LiO₈Pa₃ in C2 by hybrid DFT (HSE06) => net magnetization 0.00 μ_B/atom
LaMgO₆SrTa in P2₁ by DFT (r2SCAN) => net magnetization 0.00 μ_B/atom
Au₃Ga₂Pt in Cmc2₁ by DFT (r2SCAN) => net magnetization 0.00 μ_B/atom
O₄₈RhSc₁₁W₁₂ in P2/m by r2SCAN+U => net magnetization 0.00 μ_B/atom
NbSbSi in P4/nmm by DFT (r2SCAN) => net magnetization 0.00 μ_B/atom
BeCNb₃ in Cmcm by DFT (r2SCAN) => net magnetization 0.00 μ_B/atom
Hg3BeTe4 in P-43m by DFT (r2SCAN) => net magnetization 0.00 μ_B/atom
AgBaLaTe₃ in Cmcm by DFT (r2SCAN) => net magnetization 0.00 μ_B/atom
BaNi₂Sn₂ in P4/nmm by DFT (r2SCAN) => net magnetization 0.00 μ_B/atom
triclinic nickel metavanadate by hybrid DFT (HSE06) (remark: the magnetic order is undecided) => net magnetization 0.00 μ_B/atom
Mo₈O₃₂VZr₇ in C2 by r2SCAN+U => net magnetization 0.35 μ_B/atom
Co₃Pt₇ in P4/mmm by r2SCAN+rVV10 => net magnetization 0.86 μ_B/atom
Tl2Ti4O9 in C2/m by r2SCAN+rVV10 => net magnetization 0.00 μ_B/atom
F₆OZn₄ in P4₂/nmc by DFT (r2SCAN) => net magnetization 0.00 μ_B/atom
CdI2-type GeI2 in P-3m1 by r2SCAN+U+rVV10 => net magnetization 0.00 μ_B/atom
Bi₂S₄Sn in R-3m by HSE06+D3 => net magnetization 0.00 μ_B/atom